According to LDA (VWN), the beta-elemental tin(110) surface (space group I4_1/amd) (4.2 Å film) (remark: doubtful) has a density of states within about 0.2 eV of the Fermi level of 0.576 states/eV per atom.
At the PBE+D3(BJ) level, FeTaSe4 (space group Cm) shows a density of states within about 0.2 eV of the Fermi level of 0.311 states/eV per atom.
At the r²SCAN level, LaSi (lanthanum monosilicide) (space group Cmcm) shows a density of states within about 0.2 eV of the Fermi level of 0.686 states/eV per atom.
According to LDA, the AgCuSn(001) surface (space group I4/mmm) (6.3 Å film) has a density of states within about 0.2 eV of the Fermi level of 0.222 states/eV per atom.
According to r²SCAN, AuLi2NiO4 (space group I-4m2) has a density of states within about 0.2 eV of the Fermi level of 0.269 states/eV per atom.
At the GGA-PBEsol level, the Li5Mg(10-10) surface (space group P-62m) (13.7 Å film) shows a density of states within about 0.2 eV of the Fermi level of 0.548 states/eV per atom.
At the GGA-PBE level, the fluorite-type platinum dialuminide(110) surface (8.4 Å film) shows a density of states within about 0.2 eV of the Fermi level of 0.398 states/eV per atom.
According to GGA-PBE, the MoO4W(010) surface (space group Cmmm) (7.0 Å film) has a density of states within about 0.2 eV of the Fermi level of 0.414 states/eV per atom.